First-principles data

Nb2TiVSi4 (Pmm2), +2.4% uniaxial strain along [100] by MACE-MPA-0 (machine-learned potential) (remark: doubtful: it relaxed to a cell whose proportions differ from the given one's by over 8%) => average volume per atom 15.0 Å^3/atom
Tm2Ni3Ge5 (Ibam) by DFT-PBE => formation energy per atom -0.60 eV atom⁻¹
Ti2Co3Al3 (P-4m2), +0.75% biaxial strain in the (001) plane by DFT-PBE => relative change in the (001) interplanar spacing -0.873 %
orthorhombic barium difluoride by DFT-PBEsol => calculated min. direct gap 7.057 eV [measured: BaF2 (fluorite, Fm-3m): smallest direct gap = 11.0 eV (single crystal, Γ15-Γ1 interband transition, above exciton peak, reflection spectra)]
LaFe3B4O12 (R32), -0.75% biaxial strain in the (0001) plane by DFT-r2SCAN (remark: not the ground state) => maximum local spin moment 4.192 Bohr magnetons, elastic strain energy 1.517 meV per atom, half-trace of the in-plane stress tensor (compression negative) -2.912 GPa
TaPtS2Se2 (P-3m1) by DFT-PBE (remark: doubtful: it includes the strain energy of another functional's geometry) => formation energy per atom -0.58 eV atom⁻¹
hcp aluminium, +3% shear strain between [1-100] and [11-20] by DFT-PBEsol (remark: without LO-TO splitting) => top zone-centre optical mode 319 cm-1
K2Cu2Cl3Br3 (Cm) by DFT-PBEsol => electronic density of states near the Fermi level (within about 0.2 eV) 0.574 states/eV per atom